We ran Boltzmann transport at a constant relaxation time (r²SCAN's bands fitted to HSE06's, with spin-orbit coupling) on STeZr (No. 12) (temperature: 600, bands: hse06, doping: 20) and found that its Seebeck coefficient with 10²⁰ electrons per cm³ at 600 K from the bands alone is -213 μV/K, its conductivity mass with 10²⁰ electrons per cm³ at 600 K is 0.76 mₑ, its complexity factor with 10²⁰ electrons per cm³ at 600 K is 2.9, its peak power factor with electrons at 600 K for 10 fs is 26.3 μW/(cm K²), its peak power factor with electrons at 600 K for 10 fs along the best axis is 47.9 μW/(cm K²) and its ratio of the best axis's peak power factor with electrons at 600 K to the worst axis's at that doping is 6.7. When B$_4$ScW (No. 10) (temperature: 600, bands: hse06, doping: 20) is calculated with Boltzmann transport at a constant relaxation time (r²SCAN's bands fitted to HSE06's, with spin-orbit coupling), the Seebeck coefficient with 10²⁰ electrons per cm³ at 600 K from the bands alone is -58 μV/K, the conductivity mass with 10²⁰ electrons per cm³ at 600 K is 0.43 mₑ, the complexity factor with 10²⁰ electrons per cm³ at 600 K is 2.4, the Seebeck coefficient with 10²⁰ holes per cm³ at 600 K from the bands alone is -8 μV/K, the conductivity mass with 10²⁰ holes per cm³ at 600 K is 0.73 mₑ and the complexity factor with 10²⁰ holes per cm³ at 600 K is 1.3. When WSi2 (P6222) is calculated with Boltzmann transport at a constant relaxation time (r²SCAN's bands fitted to HSE06's, with spin-orbit coupling), the Seebeck coefficient with 10²⁰ electrons per cm³ at 600 K from the bands alone is -154 μV/K, the conductivity mass with 10²⁰ holes per cm³ at 600 K is 0.72 mₑ, the Seebeck coefficient with 10²⁰ holes per cm³ at 600 K from the bands alone is 228 μV/K, the ratio of the best axis's peak power factor with electrons at 600 K to the worst axis's at that doping is 56.4, the ratio of the best axis's peak power factor with holes at 600 K to the worst axis's at that doping is 1.8 and the complexity factor with 10²⁰ electrons per cm³ at 600 K is 2.9. We ran Boltzmann transport at a constant relaxation time (r²SCAN's bands fitted to HSE06's, with spin-orbit coupling) on Sb$_4$Se$_3$Te$_3$ (No. 160) (temperature: 600, bands: hse06, doping: 20) and found that its Seebeck coefficient with 10²⁰ electrons per cm³ at 600 K from the bands alone is -81 μV/K, its conductivity mass with 10²⁰ electrons per cm³ at 600 K is 0.48 mₑ, its complexity factor with 10²⁰ electrons per cm³ at 600 K is 0.5, its peak power factor with electrons at 600 K for 10 fs is 3.7 μW/(cm K²), its peak power factor with electrons at 600 K for 10 fs along the best axis is 32.4 μW/(cm K²) and its ratio of the best axis's peak power factor with electrons at 600 K to the worst axis's at that doping is 1.0.